Calculated properties

## ordered K2Se0.5S0.5 (R-3m, rhombohedral)
r²SCAN+SOC results
VB spin splitting: 0.00 meV
spin-splitting parameter α of the valence band: 0.00 eV Å
CB spin splitting: 0.00 meV
conduction-band spin-splitting coefficient α: 0.00 eV Å